Simulation summary

* NbWSe2Te2 [P3m1], +1.5% biaxial strain in the (0001) plane: optB88-vdW density of electronic states g(E) within roughly 0.2 eV on either side of the Fermi level 0.579 states/eV per atom, strain energy 5.453 meV per atom, half-trace of the in-plane stress tensor (compression negative) 2.260 GPa
* NaCl-type ScS: BLYP density of electronic states g(E) within roughly 0.2 eV on either side of the Fermi level 0.606 states/eV per atom, mean Fermi speed 6.492 10⁵ m/s
* PtGe4Se2Te3 [Cm, monoclinic]: PW91 density of electronic states g(E) within roughly 0.2 eV on either side of the Fermi level 0.586 states/eV per atom
* InLiO [P4/mmm], +1.5% biaxial strain in the (001) plane, other dimensions held: PBEsol density of electronic states g(E) within roughly 0.2 eV on either side of the Fermi level 0.160 states/eV per atom, strain energy 2.387 meV per atom, half-trace of the in-plane stress tensor (compression negative) 2.236 GPa
* LuYNi4Si4 [C2/m, monoclinic], (001) in-plane biaxial strain of +1.5%: WC density of electronic states g(E) within roughly 0.2 eV on either side of the Fermi level 0.628 states/eV per atom
* PbSiBi2 [R3m, rhombohedral], at 2 gigapascals: rVV10 (remark: doubtful) density of electronic states g(E) within roughly 0.2 eV on either side of the Fermi level 0.611 states/eV per atom, mean Fermi speed 8.538 10⁵ m/s
* YBi [Fm-3m, cubic], fixed YSb cell: LAK density of electronic states g(E) within roughly 0.2 eV on either side of the Fermi level 0.126 states/eV per atom
* CsCl-type TiFe, +3.6% biaxial strain in (001), no Poisson relaxation: PBE (remark: doubtful) density of electronic states g(E) within roughly 0.2 eV on either side of the Fermi level 0.334 states/eV per atom
* ZrN [Fm-3m], on the lattice of TiN: r²SCAN density of electronic states g(E) within roughly 0.2 eV on either side of the Fermi level 0.251 states/eV per atom, mean Fermi speed 12.55 10⁵ m/s, Hill shear modulus 254.0 GPa, Hill-averaged Young's modulus 674.1 GPa, single-crystal elastic constant C11 1452 GPa, single-crystal elastic constant C12 249.5 GPa; vs expt.: unstrained ZrN (cubic rocksalt, Fm-3m): shear modulus = 157 GPa; unstrained ZrN (fcc, Fm-3m): Young's modulus = 510 GPa
* KLaTiNbO6 [F-43m], -0.8% uniaxial strain along [111]: PBE density of electronic states g(E) within roughly 0.2 eV on either side of the Fermi level 0.196 states/eV per atom
* PdAsSe [Immm, orthorhombic]: LDA (VWN) density of electronic states g(E) within roughly 0.2 eV on either side of the Fermi level 0.555 states/eV per atom
* Ni4AgCuSn2 [Pm, monoclinic]: r²SCAN density of electronic states g(E) within roughly 0.2 eV on either side of the Fermi level 0.570 states/eV per atom
* rock-salt SnAs: r²SCAN density of electronic states g(E) within roughly 0.2 eV on either side of the Fermi level 0.308 states/eV per atom, mean Fermi speed 15.08 10⁵ m/s
* Hg2Ga2SSe3, nanosheet, fixed In2Ga2SSe3 cell: r²SCAN density of electronic states g(E) within roughly 0.2 eV on either side of the Fermi level 0.567 states/eV per atom
* WC-type NbN, uniaxially strained by -0.5% along [0001]: LDA density of electronic states g(E) within roughly 0.2 eV on either side of the Fermi level 0.126 states/eV per atom, strain energy 0.654 meV per atom, σ (uniaxial, tension positive) -3.942 GPa
* NiO, nanosheet, isotropic in-plane strain of -0.75%: PBEsol density of electronic states g(E) within roughly 0.2 eV on either side of the Fermi level 0.710 states/eV per atom, spin polarisation of the electronic states near the Fermi level -34.37 %, maximum local spin moment 0.830 Bohr magnetons, strain energy 3.225 meV per atom, average in-plane stress (tensile positive) -1.804 N/m
* TiSi [Cmmm, orthorhombic], at 5 gigapascals: LDA density of electronic states g(E) within roughly 0.2 eV on either side of the Fermi level 0.493 states/eV per atom
* FeVN2 [R-3m]: PBE density of electronic states g(E) within roughly 0.2 eV on either side of the Fermi level 0.859 states/eV per atom, mean Fermi speed 2.510 10⁵ m/s
* Sn2AsBr [Amm2, orthorhombic], at 1.5 gigapascals: rVV10 (remark: doubtful) density of electronic states g(E) within roughly 0.2 eV on either side of the Fermi level 0.146 states/eV per atom
* tetragonal Mo2B [I4/mcm], -2% biaxial strain in the (001) plane: r²SCAN density of electronic states g(E) within roughly 0.2 eV on either side of the Fermi level 0.619 states/eV per atom, strain energy 16.28 meV per atom, half-trace of the in-plane stress tensor (compression negative) -10.66 GPa
* NbRh [Pmma, orthorhombic], uniaxially strained by -1% along [010]: SCAN density of electronic states g(E) within roughly 0.2 eV on either side of the Fermi level 0.867 states/eV per atom, mean Fermi speed 4.361 10⁵ m/s
* SiTa [I-4m2, tetragonal]: PBE density of electronic states g(E) within roughly 0.2 eV on either side of the Fermi level 0.531 states/eV per atom
* SnMoS2Se2 [P3m1]: PBE density of electronic states g(E) within roughly 0.2 eV on either side of the Fermi level 0.248 states/eV per atom
* PdHg2Zn [Pmm2], -1.5% biaxial strain in the (001) plane: optB88-vdW density of electronic states g(E) within roughly 0.2 eV on either side of the Fermi level 0.370 states/eV per atom, half-trace of the in-plane stress tensor (compression negative) -1.234 GPa
* SbGa2AlN4 [Pm]: PBEsol density of electronic states g(E) within roughly 0.2 eV on either side of the Fermi level 0.067 states/eV per atom
* TaMoS3Se [P3m1, trigonal]: LDA density of electronic states g(E) within roughly 0.2 eV on either side of the Fermi level 0.418 states/eV per atom
* Hf2P [P-62m], -1.5% biaxial strain in the (0001) plane: r²SCAN density of electronic states g(E) within roughly 0.2 eV on either side of the Fermi level 0.502 states/eV per atom, strain energy 7.355 meV per atom, half-trace of the in-plane stress tensor (compression negative) -4.615 GPa
* HfSTe [P3m1, trigonal], uniaxially strained by -1% along [11-20]: PBE+D3(BJ) density of electronic states g(E) within roughly 0.2 eV on either side of the Fermi level 0.242 states/eV per atom, mean Fermi speed 4.040 10⁵ m/s, strain energy 0.778 meV per atom, σ (uniaxial, tension positive) -0.836 GPa
* MoReS4, nanosheet, uniaxial Δa/a_0 = +1% at fixed transverse dimensions, with a the shortest lattice vector: PBE density of electronic states g(E) within roughly 0.2 eV on either side of the Fermi level 0.527 states/eV per atom
* Sn2SeTe3 [P3m1], on the lattice of Mo2SeTe3: rev-vdW-DF2 density of electronic states g(E) within roughly 0.2 eV on either side of the Fermi level 0.704 states/eV per atom
* NiAgCu4Al2 [R3m, rhombohedral], uniaxially strained by +1.6% along [11-20]: PBE density of electronic states g(E) within roughly 0.2 eV on either side of the Fermi level 0.312 states/eV per atom, strain energy 0.775 meV per atom, σ (uniaxial, tension positive) 1.394 GPa
* Ca2TiGeAs4 [I-4, tetragonal]: PBEsol (remark: doubtful) density of electronic states g(E) within roughly 0.2 eV on either side of the Fermi level 0.108 states/eV per atom